Computed values

Mo(110) surface with a 1/2 ML (2×1) oxygen overlayer in threefold sites, surface Mo atom (bonded to O and 10 Mo, and to I of the adsorbate; 1.1 Å below the adsorbate-free surface's top heavy atom) beside intact adsorbed SiH2I2, coverage = 0.89/nm2
functional: r2SCAN+rVV10
remark: at best metastable, as a reacted form is lower
bond length d(Mo-O): 2.08 Å
smallest bond length d(Mo–Mo): 2.60 Å
max. Mo-Mo bond distance: 3.23 Å
Mo–I bond length to the adsorbate: 3.11 Å